Simulation summary

Hg8S6TeSe (space group No. 6) by PBEsol => formation energy referenced to the Pmn21 phases of Hg4S3Se and Hg4S3Te 1.381 meV atom⁻¹